Calculated properties

compound; case; functional; remark; ZPE correction to Ea (from the adsorbed state) [eV]
a-SiO2 surface, F surface density 4.1 nm⁻²; etch step (*O)2SiF2 + Cl(g) → (*O)SiClF2 + *O• (Cl• breaking the Si-O back bond, from the Si side), initial bond lengths at one Si site: Si–F 1.56 and 1.58 Å, Si–O 1.60 and 1.61 Å, cell area 1.45 nm²; r2SCAN+rVV10; "one patch of a glass that a learned potential made; one site of one small amorphous model; the surface is metastable, as it has a lower form"; -0.05